Computed values

When an O atom (bonded to 3 Ga; 2.77 Å from the defect) at an O vacancy holding one H (charge +1; as H on metal; the missing O was bonded to 1 In, 1 Ga and 2 Zn; nearest metals Ga at 1.9 Å, Zn at 2.4 Å, Zn at 2.5 Å, In at 2.8 Å and Ga at 3.3 Å) in amorphous InGaZnO4 (cooled at 270 K/ps) is calculated with HSE06 on r2SCAN geometries (remark: such values missed their lab check; a learned potential made the glass), the ¹⁷O quadrupolar coupling constant C_Q is 5.21 MHz.